| compound | symmetry | system | functional | remark | result |
|---|---|---|---|---|---|
| monoclinic AgZn4 | C2/m, #12 | neutral vacant Ag site, 30-atom cell, Zn-rich | HSE | doubtful: it includes the strain energy of another functional's geometry | E_form 0.37 eV |
| orthorhombic InPd4Sb3 | Imm2, #44 | - | GGA-PBEsol | - | Debye temperature derived from elastic moduli 225.0 K |